| Crystal | Case | Method | Remark | Result |
|---|---|---|---|---|
| (010) surface of fluorinated β-Ga2O3, 11.6 F atoms/nm² | ligand transfer F* + AlCl(CH3)2 → CH3* + AlFCl(CH3), which hands CH3 to a top Ga atom (originally bonded to 3 F and 2 O; already with 1 CH3 in place of as many F), 1.37 nm² cell | RPBE//r²SCAN+rVV10 | not checked against measurements; the surface is metastable, as it has a lower form | energy of the most strongly bound state found relative to the separated reactants -1.60 eV |
| (10-10) LaCl3 | ligand transfer Cl* + Sn(acac)2 → acac* + SnCl(acac), which hands acac to a top La atom (originally bonded to 8 Cl), 1.96 nm² cell | r²SCAN+rVV10 | not checked against measurements | energy of the most strongly bound state found relative to the separated reactants -2.06 eV; ΔE_r from the lowest-energy bound state found to the separated products 1.35 eV |
| a-HfO2 with an areal fluorine density of 6.7×10¹⁴ cm⁻² | ligand transfer F* + SiCl(CH3)3 → Cl* + SiF(CH3)3, which hands Cl to a top Hf atom (originally bonded to 5 F and 1 O), 1.19 nm² cell | RPBE//r²SCAN+rVV10 | not checked against measurements; one patch of a glass that a learned potential made; the surface is metastable, as it has a lower form | energy of the most strongly bound state found relative to the separated reactants -0.12 eV; ΔE_r from the lowest-energy bound state found to the separated products 0.07 eV |
| fivefold-coordinated site on ScF3(100) | ligand transfer F* + SiBr4 → Br* + SiFBr3, which hands Br to a top Sc atom (originally bonded to 5 F), 1.62 nm² cell | rev-vdW-DF2//r²SCAN+rVV10 | not checked against measurements | energy of the most strongly bound state found relative to the separated reactants -1.02 eV; ΔE_r from the lowest-energy bound state found to the separated products 0.62 eV |